compound	space group	case	functional	remark	formation energy [eV/atom]	measured
GeSb2SeTe3	#160	two-dimensional crystal, 1L	rev-vdW-DF2	-	-0.1	-
Cs2Ni3Se4	#69	-	DFT-LDA	doubtful: it includes the strain energy of another functional's geometry	-0.6	-
AlO6ScY2	#148	-	vdW-DF-C09	-	-3.7	-
HfS3SeSn	-	two-dimensional crystal	DFT (PBE)	-	-0.9	-
monoclinic AlGaO3	#12	-	revPBE+D3	-	-2.4	-
Sb2Se3	Pnma	sheet, 1 layer	PET-MAD-S 1.6+D3(BJ) (machine-learned potential)	-	-0.2	-
Cd6SSeTe4	#8	-	DFT (PBE)	-	-0.5	-
sulvanite-type copper tantalum selenide	#215	-	DFT (PBEsol)	-	-0.5	-
ordered Hf0.75Zr0.25N	#12	-	DFT (PBEsol)	-	-2.0	-
Cu2InO4Sc	#164	-	r2SCAN meta-GGA	-	-2.0	-
ordered PdSe0.5S1.5	#7	-	DFT (PBE)	doubtful: it includes the strain energy of another functional's geometry	-0.2	-
BrCl5Cs2Pb2	#139	-	DFT (PBEsol)	-	-1.5	-
Si2TaTi	#71	-	DFT (PBE)	-	-0.4	-
ordered Sn0.5Si0.5O2	#65	-	MS2	doubtful: it includes the strain energy of another functional's geometry	-2.2	-
Co6IrPtRh4	#1	-	r2SCAN+rVV10	doubtful: it includes the strain energy of another functional's geometry	0.0	-
ordered InSe0.5S0.5	#164	-	r2SCAN+D3(BJ)	doubtful: it includes the strain energy of another functional's geometry	-0.7	-
Hf2TiY2Zr3	#42	-	PET-OMat-S (machine-learned potential)	-	0.1	-
As2Na2Pt	#63	-	PET-OMat-S (machine-learned potential)	-	-0.4	-
ordered Ga0.25Al0.75As	#8	-	SevenNet-l3i5 (machine-learned potential)	-	-0.5	-
GeO6SnZn2	#12	-	SevenNet-0+D3(BJ) (machine-learned potential)	-	-1.6	-
GaInPSb	#156	-	DFT-LDA	doubtful: it includes the strain energy of another functional's geometry	-0.2	-
AgAu11In2Sn2	I4/mmm	-	PET-MAD-S 1.6 (machine-learned potential)	-	0.0	-
PbBr2	P-3m1	-	DFT (PBE)	doubtful: it includes the strain energy of another functional's geometry	-1.0	PbBr2 (orthorhombic, Pnma): formation enthalpy = -278.7 kJ/mol (298 K)
NbTe4W	#31	-	DFT (PBE)	doubtful: it includes the strain energy of another functional's geometry	-0.2	-